Calculated properties

Formula  Space group  System  Theory  Remark  Result  measured
cubic Na3Sb  -  -  MS2  -  calculated band gap E_g 1.01 eV  Na3Sb (hexagonal, P63/mmc): band gap 1.1 eV (n-type photocathode)
InBr  Cmcm, No. 63  -  DFT-LDA  -  conduction-band effective mass 0.20 m0  -
AuCu3-type YIn3  -  under biaxial strain of +0.5% in the (001) plane  DFT (PBEsol)  -  in-plane ρ_0 × λ (⊥ c) 11.41 10⁻¹⁶ Ω m²; c-axis resistivity–mean free path product 10.18 10⁻¹⁶ Ω m²; ΔE vs. the undeformed cell 0.487 meV/atom; average in-plane stress (σ_xx + σ_yy)/2 (tensile > 0) 0.647 GPa  -
InI  Cmcm, No. 63  at a pressure of 4 GPa  GLLB-SC  -  harmonic mean of the directional hole effective masses 0.111 m0  -
GaAl2P3  I-4m2, No. 119  -  WC  doubtful  conduction-band effective mass 0.33 m0  -
zinc-blende BP  -  -  DFT (PBEsol)  -  B_0 169 GPa  bulk modulus 165 GPa (cubic)
Nb2HfC  P63/mmc  -  DFT (PBEsol)  -  volume 15.8 Å³ per atom  -
ZnHg3Se4  P-43m  -  DFT (PBEsol)  -  density 7.498 g cm⁻³; mean NN distance 2.535 Å; a 6.016 Å; average distance from Zn to its 4 nearest neighbors 2.462 Å; average distance from Hg to its 4 nearest neighbors 2.656 Å  -